Calculated properties

CaRh6Sn3Si [P-6m2, hexagonal] by DFT-r2SCAN -> real permittivity ε′ at 633 nm -0.75, imaginary part of the relative permittivity at 633 nm 19
HfZr2C3 [C2/m, monoclinic] by DFT-r2SCAN -> real permittivity ε′ at 633 nm 3.5, imaginary part of the relative permittivity at 633 nm 15